Calculated properties

Crystal & Symmetry & Case & Theory & Remark & Highest Γ-point phonon frequency [cm^-1] \\
\hline
BaAg$_2$Se$_2$ & No. 139 & ε$_{biax}$ = +2% in the (001) plane & SevenNet-0 (machine-learned potential) & without LO-TO splitting & 138 \\
Sc$_2$InGaO$_6$ & No. 146 & +1.5% strain applied along the [1$\bar{1}$00] axis & r2SCAN & without LO-TO splitting & 644 \\